Simulation summary

We ran r²SCAN on CsYBe2F8 [R32] and found that its mean Bader basin volume (Cs) is 37.1 Å³, its mean Bader basin volume (Y) is 12.9 Å³, its mean Bader basin volume (Be) is 1.3 Å³ and its mean Bader basin volume (F) is 16.8 Å³.

We ran r²SCAN+rVV10 on orthorhombic Sn3SeS3 [Cmcm] and found that its volume is 25 Å³/atom.

We ran r²SCAN+rVV10 shifted to the HSE06 gap on monoclinic C9H10N2 [P21] and found that its onset of direct absorption at 1 per μm is 5.13 eV, its calculated onset above band gap is 0.17 eV, its onset of direct absorption at 10 per μm is 5.39 eV, its direct absorption at 589 nm is 0.00 per μm and its efficiency of an ideal solar cell 0.5 μm thick by direct absorption is 0.0 %.

We ran r²SCAN on LaNi2Pd3 [P6/mmm] and found that its magnetisation is 0.15 T and its spin polarisation at Fermi level is -59 %.

We ran r²SCAN+rVV10 on monoclinic C14H21BrO3 [P21] and found that its electrons per atom (filled shells, C 2p) is 2.9, its band centre from the valence band top (filled shells, C 2p) is -4.16 eV, its electrons per atom (filled shells, H 1s) is 0.7, its band centre from the valence band top (filled shells, H 1s) is -4.63 eV, its electrons per atom (filled shells, O 2p) is 4.4 and its band centre from the valence band top (filled shells, O 2p) is -3.56 eV.

When monoclinic Sr8Cu8O17 [C2/m] is calculated with HSE06, the calculated gap of one spin is 1.72 eV.

We ran r²SCAN on orthorhombic SrPbO3 [Pnma] and found that its hole mass (along a) is 0.89 m_e, its hole mass (along c) is 1.4 m_e and its hole mass (along b) is 1.8 m_e.

We ran r²SCAN on tetragonal Pd5InBi2 [I4/mmm] and found that its electrons per atom (filled shells, Bi 6s) is 1.8, its band centre from the Fermi level (filled shells, Bi 6s) is -10.76 eV, its electrons per atom (filled shells, Bi 6p) is 3.0 and its band centre from the Fermi level (filled shells, Bi 6p) is -3.70 eV.

When rhombohedral Rb3K3NiBr8 [R-3m] is calculated with r²SCAN+U+rVV10, the hole mass (in the ab plane) is 17 m_e and the hole mass (along c) is 35 m_e.

When monoclinic Au3In2Sn2 [C2/m] is calculated with r²SCAN, the reflectance (450 nm) is 76 %, the reflectance (550 nm) is 73 %, the reflectance (633 nm) is 72 % and the reflectance (650 nm) is 71 %.

When monoclinic Y2MnCrO6 [P21/c] is calculated with GW (G0W0 from r²SCAN), the calculated band gap is 2.0 eV.

We ran r²SCAN on orthorhombic Ru6Ga5Ge [Cmmm] and found that its electrons per atom (filled shells, Ru 4d) is 7.5, its band centre from the Fermi level (filled shells, Ru 4d) is -2.15 eV, its electrons per atom (filled shells, Ga 4s) is 0.9, its band centre from the Fermi level (filled shells, Ga 4s) is -7.56 eV, its electrons per atom (filled shells, Ga 4p) is 2.0 and its band centre from the Fermi level (filled shells, Ga 4p) is -4.08 eV.

When monoclinic MgNb2Se4 [C2/m] is calculated with r²SCAN, the volume is 21 Å³/atom.

When CaNbO2N [Pmc21] is calculated with r²SCAN, the elastic constant (C44) is 55.5 GPa, the elastic constant (C55) is 100 GPa and the elastic constant (C66) is 95.2 GPa.

When rhombohedral La3MgZn4 [R-3m] is calculated with r²SCAN, the states at the Fermi level per eV per atom of its element (La 5d) is 1.22, the states at the Fermi level per eV per atom of its element (La 4f) is 0.13 and the states at the Fermi level per eV per atom of its element (Zn 3d) is 0.013.

We ran r²SCAN on YSc5Mg4 [P4/mmm] and found that its electrons per atom (filled shells, Y 4d) is 2.3, its band centre from the Fermi level (filled shells, Y 4d) is -0.86 eV, its electrons per atom (filled shells, Sc 3d) is 2.0 and its band centre from the Fermi level (filled shells, Sc 3d) is -0.86 eV.

When KMoSbO5 [P21/c] is calculated with r²SCAN, the electron density of states mass is 8.6 m_e, the effective density of conduction states at 300 K is 6.3e+20 per cm³, the distance to the next conduction band is 0.00 eV, the hole mass is 9.9 m_e, the hole density of states mass is 11 m_e and the effective density of valence states at 300 K is 9.2e+20 per cm³.

We ran r²SCAN on orthorhombic KNa3F4 [Cmmm] and found that its electrons per atom (filled shells, K 3p) is 6.0, its band centre from the valence band top (filled shells, K 3p) is -9.39 eV, its electrons per atom (filled shells, F 2p) is 5.8 and its band centre from the valence band top (filled shells, F 2p) is -0.60 eV.

We ran r²SCAN on orthorhombic RbKReH9 [Pnma] and found that its nearest neighbours (Re–H) is 1.67 Å, its nearest neighbours (Rb–H) is 2.76 Å and its nearest neighbours (K–H) is 2.80 Å.

When orthorhombic Zn2InGa5 [Immm] is calculated with r²SCAN, the field gradient Vzz (Zn) is -2.80 ×10²¹ V/m², the field gradient's asymmetry (Zn) is 0.57, the quadrupole coupling size (Zn) is 8.27 MHz, the highest NQR line (Zn) is 2.35 MHz, the field gradient Vzz (In) is 4.83 ×10²¹ V/m² and the field gradient's asymmetry (In) is 0.18.

When triclinic SrCo2(AsO4)2 [P-1] is calculated with r²SCAN+U, the electrons per atom (filled shells, O 2p) is 5.1 and the band centre from the valence band top (filled shells, O 2p) is -3.18 eV.

When tetragonal MnFeAl2 [P4/mmm] is calculated with r²SCAN, the elastic constant (C11) is 176 GPa, the elastic constant (C12) is 110 GPa, the elastic constant (C13) is 87.7 GPa, the elastic constant (C33) is 160 GPa, the elastic constant (C44) is 117 GPa and the elastic constant (C66) is 137 GPa.

When cubic La7ScAl8O24 [Pm-3m] is calculated with HSE06, the calculated band gap is 4.1 eV.

When orthorhombic Ag2AsSe2S [Cmc21] is calculated with r²SCAN+rVV10, the plasma frequency is 2.00 eV, the rms Fermi velocity is 3.71 ×10⁵ m/s, the resistivity times mean free path is 48.6 ×10⁻¹⁶ Ω m², the lowest plasma frequency is 0.97 eV, the highest plasma frequency is 3.11 eV and the resistivity times mean free path along best axis is 22.5 ×10⁻¹⁶ Ω m².

When tetragonal HfTiSi [P4/nmm] is calculated with r²SCAN, the states at Fermi level with spin-orbit coupling is 0.46 per eV per atom and the cohesive energy with spin-orbit coupling is 5.89 eV/atom.

When Cu15Ga4Si [P4/mmm] is calculated with r²SCAN, the interband ε2 (0.5 eV) is 55, the interband ε2 (0.75 eV) is 30, the interband ε2 (1 eV) is 9.8, the interband ε2 (1.25 eV) is 6.5, the interband ε2 (1.5 eV) is 8.2 and the interband ε2 (2 eV) is 12.

We ran r²SCAN+rVV10 on monoclinic LiCa2CeTe4 [P2/m] and found that its electron mass (along [101]) is 0.36 m_e, its electron mass (along b) is 0.42 m_e and its electron mass (along [10−1]) is 4.3 m_e.

When tetragonal ZrTa3C4 [I4/mmm] is calculated with r²SCAN, the states at the Fermi level is 0.29 per eV per atom.

When triclinic C10H13N3O [P-1] is calculated with r²SCAN, the r2SCAN gap without the coupling is 3.64 eV.

Measurements on HfTiO4 (orthorhombic, Pbcn) find a refractive index of 2.08 (film, at 550 nm, as deposited, XPS Hf:Ti 0.48:0.52). When tetragonal hafnium titanate [I41md] is calculated with r²SCAN shifted to the HSE06 gap, the refractive index at 589 nm (across c) is 2.25 and the refractive index at 589 nm (along c) is 2.39.

When cubic Rb2LiLuCl6 [Fm-3m] is calculated with r²SCAN+rVV10, the mean Bader basin volume (Rb) is 28.2 Å³, the mean Bader basin volume (Li) is 3.6 Å³, the mean Bader basin volume (Lu) is 12.8 Å³ and the mean Bader basin volume (Cl) is 31.5 Å³.

When Sr2Cu4AlSi3 [P-4m2] is calculated with r²SCAN, the interband ε2 (0.5 eV) is 48, the interband ε2 (0.75 eV) is 28, the interband ε2 (1 eV) is 16, the interband ε2 (1.25 eV) is 16, the interband ε2 (1.5 eV) is 14 and the interband ε2 (2 eV) is 11.